Compound & Space group & Functional & Result \\
\hline
Au8CuSn2 & C2/m & r2SCAN & average distance from Au to its 9 nearest neighbors 2.871 Å \\
Mg3Y2CuAu & Amm2 & r2SCAN & average distance from Au to its 9 nearest neighbors 2.898 Å \\
La4Ag3Au & Pm & r2SCAN & average distance from Au to its 9 nearest neighbors 3.175 Å; average distance from Ag to its 9 nearest neighbors 3.195 Å \\